- NaSe [P63/mmc]: SevenNet-0 (machine-learned potential) bulk modulus 20 GPa
- Sn2PtSe6 [P-31m]: DFT-LDA (remark: doubtful: it relaxed to a cell whose proportions differ from the given one's by over 8%) bulk modulus 48 GPa
- LaRh2Si2N [I4/mmm]: DFT (PBEsol) bulk modulus 179 GPa
- Sc5TiAs6 [C2/m]: DFT (PBEsol) bulk modulus 98 GPa
- In2S [P21/m]: r2SCAN meta-GGA bulk modulus 43 GPa
- Ag3AuAl4S2Te6 [P1]: PET-OMAD-S+D3(BJ) (machine-learned potential) bulk modulus 48 GPa
- Zr3Ti2C4N [Imm2]: PET-OMat-S (machine-learned potential) bulk modulus 223 GPa
- BaSr3Pd [Cmc2_1]: PET-MAD-S 1.6 (machine-learned potential) bulk modulus 16 GPa